DFT results

HgZnS2 (P3m1); DFT-PBE; elastic tensor component C44 18.16 GPa; Poisson's ratio (Voigt–Reuss–Hill average) 0.337; longitudinal sound velocity vl (polycrystalline) 3.818 km/s; transverse acoustic velocity vT in polycrystalline form 1.893 km/s; elastic-constant Debye temperature TD 220.9 K
MnTe (manganese telluride) (Cmcm); DFT-PBE; D(E) averaged from about 0.4 eV below to about 0.4 eV above EF 0.622 states/eV per atom; highest spin moment of any atom 3.566 μ_B [expt.: MnTe (NiAs type, P63/mmc): ordered moment = 5 μB (for Mn)]
CSi2 (P3m1); DFT-PBEsol; calculated density 3.068 g/cm^3; average nearest-neighbor distance 1.983 angstrom; cell parameter a 2.819 angstrom; unit-cell edge length c 21.45 angstrom; ⟨dNN⟩ (C site, 4-fold coordination) 1.744 angstrom
Na2CuF4 (P21/c), +1.5% (100) biaxial strain, out-of-plane dimension fixed; DFT-PBEsol; magnetization M 0.14 μB per atom
SnSe2 (tin diselenide), atomically thin sheet, isotropic in-plane strain of +1.5%; DFT (r2SCAN); electron effective mass m* 0.34 m0
Sr2NbTiO6 (P4/mmm); DFT (r2SCAN); D(E) averaged from about 0.2 eV below to about 0.2 eV above EF 0.204 states/eV per atom
Ge5SSeTe3 (Cm); HSEsol; calculated direct band gap 0.949 eV
AuNiSn2 (P-3m1); DFT-PBEsol; calculated band gap 0.00 eV
Pt2Cu3 (P-3m1); AM05; volume 14.7 Å3/atom
Pb2OF5 (C2/m); DFT-PBEsol; calculated density 6.811 g/cm^3; average nearest-neighbor distance 2.113 angstrom; cell parameter a 9.576 angstrom; cell length b 6.978 angstrom; unit-cell edge length c 8.583 angstrom; cell angle beta (conventional cell) 116.7 °
AlBNP (P-6m2); DFT (LDA); formation enthalpy -0.55 eV atom⁻¹
Sr2AlTaO6 (strontium aluminum tantalate) (P4/mmm), at 8 GPa; DFT (r2SCAN); cell parameter a 3.886 angstrom; unit-cell edge length c 7.688 angstrom; calculated density 6.853 g/cm^3; average nearest-neighbor distance 2.054 angstrom; shortest bond length from Ta to its first coordination sphere 1.943 angstrom; d_max from Ta to its first coordination shell 1.944 angstrom